Computed values

We ran HSE06 (partly with r2SCAN force constants) + T-matrix and Boltzmann transport on interstitial Mg in wurtzite ZnO in P63mc (charge +2, no free-carrier scattering, 1e20 defects/cm³) (remark: the same calculation in r2SCAN missed its lab check on dopants that give free carriers; the defect's scattering is probably a little low; the longest shear waves are probably too slow; rough, as an atom is too loosely held to be harmonic) and found that its mean phonon-defect scattering rate from the force-constant change alone (0.5 THz) is 27 ns⁻¹ and its mean phonon-defect scattering rate from the force-constant change alone (1 THz) is 7.4 ns⁻¹. When C_Al in corundum (Al2O3) (1E20 defects/cc, defect charge -1, free-carrier scattering off) is calculated with HSE06 (partly with r2SCAN force constants) + T-matrix and Boltzmann transport (remark: the same calculation in r2SCAN missed its lab check on dopants that give free carriers; the defect's scattering is probably a little low), the mean phonon-defect scattering rate from the force-constant change alone (2 THz) is 1.1 ns⁻¹, the mean phonon-defect scattering rate from the force-constant change alone (3 THz) is 6.4 ns⁻¹, the mean phonon-defect scattering rate from the force-constant change alone (4 THz) is 32 ns⁻¹, the mean phonon-defect scattering rate from the force-constant change alone (6 THz) is 220 ns⁻¹, the mean phonon-defect scattering rate from the force-constant change alone (8 THz) is 170 ns⁻¹ and the mean phonon-defect scattering rate from the force-constant change alone (12 THz) is 200 ns⁻¹.